Simulation summary

1T-platinum(IV) sulfide (space group P-3m1)
functional: r²SCAN+rVV10 shifted to the HSE06 gap
n∞: 3.74
ε∞: 14.0
RI at 589 nm: 5.45
birefringence Δn at long wavelengths: 0.570
optical birefringence at 589 nm: 1.175
direct absorption edge (α = 1 μm⁻¹): 1.63 eV

NaAc(CN₂)₂ (space group I422)
functional: r²SCAN shifted to the HSE06 gap
n∞: 1.98
ε∞: 3.91
RI at 589 nm: 2.02
birefringence Δn at long wavelengths: 0.301
optical birefringence at 589 nm: 0.331
V-number: 30

PbCd2HfO6 (space group R3)
functional: r²SCAN shifted to the HSE06 gap
n∞: 2.15
ε∞: 4.63
RI at 589 nm: 2.24
birefringence Δn at long wavelengths: 0.053
optical birefringence at 589 nm: 0.057
V-number: 17

NaLiIrF₆ (space group P-31c)
functional: r²SCAN shifted to the HSE06 gap
n∞: 1.56
ε∞: 2.45
RI at 589 nm: 1.64
birefringence Δn at long wavelengths: 0.042
optical birefringence at 589 nm: 0.036
direct absorption edge (α = 1 μm⁻¹): 2.19 eV

Cs2RbAs2Cl9 (space group P-3m1)
functional: r²SCAN+rVV10 shifted to the HSE06 gap
n∞: 2.04
ε∞: 4.15
RI at 589 nm: 2.16
birefringence Δn at long wavelengths: 0.003
optical birefringence at 589 nm: 0.004
V-number: 10

RbZnSb (space group P-6m2)
functional: r²SCAN+rVV10 shifted to the HSE06 gap
n∞: 2.94
ε∞: 8.66
RI at 589 nm: 3.28
birefringence Δn at long wavelengths: 1.035
optical birefringence at 589 nm: 1.252
direct absorption edge (α = 1 μm⁻¹): 1.31 eV

Ba₃BiFe₂O₈ (space group P-3m1)
functional: r²SCAN+U shifted to the HSE06 gap
n∞: 2.33
ε∞: 5.41
RI at 589 nm: 2.60
birefringence Δn at long wavelengths: 0.162
optical birefringence at 589 nm: 0.059
direct absorption edge (α = 1 μm⁻¹): 1.74 eV

Ba₂CaPbSe₄ (space group P2/m)
functional: r²SCAN+rVV10 shifted to the HSE06 gap
n∞: 2.50
ε∞: 6.26
RI at 589 nm: 2.71
birefringence Δn at long wavelengths: 0.045
optical birefringence at 589 nm: 0.066
V-number: 9.1